When Sr2PbGe2 in No. 65 is calculated with r2SCAN+rVV10, the near-Fermi-level density of states (DOS, window half-width ≈ 0.2 eV) is 0.350 states/eV per atom. When the (110) surface of Ti4AuZn in P4/mmm (8.5 Å film) is calculated with PBEsol, the near-Fermi-level density of states (DOS, window half-width ≈ 0.2 eV) is 1.571 states/eV per atom. When a (10-10)-oriented surface of Sc4Pd2AgIn in No. 166 (4.1 Å film) is calculated with r2SCAN+rVV10, the near-Fermi-level density of states (DOS, window half-width ≈ 0.2 eV) is 1.082 states/eV per atom. We ran rev-vdW-DF2 on a free-standing 2D crystal of NbW3S7Se in No. 8 (1 layer) and found that its near-Fermi-level density of states (DOS, window half-width ≈ 0.2 eV) is 0.319 states/eV per atom. When a (1 1 0)-oriented surface of Mg3Au2Zn2 in No. 65 (11.9 Å film) is calculated with PBEsol, the near-Fermi-level density of states (DOS, window half-width ≈ 0.2 eV) is 0.364 states/eV per atom. When TiTa2W4 in No. 12 is calculated with r2SCAN, the near-Fermi-level density of states (DOS, window half-width ≈ 0.2 eV) is 0.763 states/eV per atom. We ran PBEsol on the (110) surface of W2Pt3Pd in Pmm2 (4.5 Å film) and found that its near-Fermi-level density of states (DOS, window half-width ≈ 0.2 eV) is 0.824 states/eV per atom. We ran HSE06 on BaPd2GeAs in No. 139 (remark: doubtful) and found that its near-Fermi-level density of states (DOS, window half-width ≈ 0.2 eV) is 0.293 states/eV per atom. When a (110) film of Y2NiIn (about 7 Å thick (on the ordered crystal's own axes)) is calculated with r2SCAN, the near-Fermi-level density of states (DOS, window half-width ≈ 0.2 eV) is 0.871 states/eV per atom. When a (0 1 0)-oriented surface of Ca4AuSnN2 in No. 38 (3.5 Å film) is calculated with HSE06 (remark: doubtful: the cells may differ in a second way, such as a distortion that only some of them made, so their differences needn't come from the stated change), the near-Fermi-level density of states (DOS, window half-width ≈ 0.2 eV) is 0.272 states/eV per atom. We ran AM05 on Lu2Cu2In in No. 127 and found that its near-Fermi-level density of states (DOS, window half-width ≈ 0.2 eV) is 0.717 states/eV per atom. When a (1 0 0)-oriented surface of NbRhPtCu in No. 119 (3.9 Å film) is calculated with PBEsol, the near-Fermi-level density of states (DOS, window half-width ≈ 0.2 eV) is 0.625 states/eV per atom. When LuZn2 in No. 74 is calculated with HISS, the near-Fermi-level density of states (DOS, window half-width ≈ 0.2 eV) is 0.353 states/eV per atom. We ran r2SCAN on a (1 0 0)-oriented surface of Cr4Ru in No. 87 (6.4 Å film) and found that its near-Fermi-level density of states (DOS, window half-width ≈ 0.2 eV) is 1.028 states/eV per atom. We ran vdW-DF3-opt1 on a (1 0 1)-oriented surface of V5Ir4Pt in No. 123 (10.7 Å film) and found that its near-Fermi-level density of states (DOS, window half-width ≈ 0.2 eV) is 1.001 states/eV per atom. When a (1 0 0)-oriented surface of SrRuSi3 in No. 107 (8.4 Å film) is calculated with PBEsol, the near-Fermi-level density of states (DOS, window half-width ≈ 0.2 eV) is 0.546 states/eV per atom. We ran r2SCAN on a (1 0 0)-oriented surface of CaPtCuGa2 in No. 129 (6.4 Å film) (remark: doubtful) and found that its near-Fermi-level density of states (DOS, window half-width ≈ 0.2 eV) is 0.359 states/eV per atom. We ran r2SCAN+D3(BJ) on MgCuZn2Se4 in No. 121 and found that its near-Fermi-level density of states (DOS, window half-width ≈ 0.2 eV) is 0.657 states/eV per atom. We ran r2SCAN on a (0 0 1)-oriented surface of La2HfZrPt2 in No. 72 (4.7 Å film) and found that its near-Fermi-level density of states (DOS, window half-width ≈ 0.2 eV) is 1.158 states/eV per atom. We ran PBEsol+SOC on Ni4Au3 in No. 139 and found that its near-Fermi-level density of states (DOS, window half-width ≈ 0.2 eV) is 1.186 states/eV per atom, its largest atomic spin magnetic moment is 0.499 μB and its maximum absolute local orbital moment is 0.053 μB. When a (11-20)-oriented surface of RuPt2Au in No. 166 (8.3 Å film) is calculated with r2SCAN, the near-Fermi-level density of states (DOS, window half-width ≈ 0.2 eV) is 1.351 states/eV per atom. When a (0 0 1)-oriented surface of VCoAs in No. 62 (6.8 Å film) is calculated with LDA, the near-Fermi-level density of states (DOS, window half-width ≈ 0.2 eV) is 1.021 states/eV per atom, the degree of spin polarisation around E_F is -4.98 % and the largest atomic spin magnetic moment is 1.175 μB. When a (11-20)-oriented surface of IrCo4Pt in No. 164 (7.8 Å film) is calculated with PBEsol, the near-Fermi-level density of states (DOS, window half-width ≈ 0.2 eV) is 1.194 states/eV per atom, the degree of spin polarisation around E_F is -41.05 % and the largest atomic spin magnetic moment is 1.984 μB. When a (10-10)-oriented surface of BaCa3Pd in No. 194 (7.0 Å film) is calculated with r2SCAN+SOC (remark: doubtful), the near-Fermi-level density of states (DOS, window half-width ≈ 0.2 eV) is 0.794 states/eV per atom.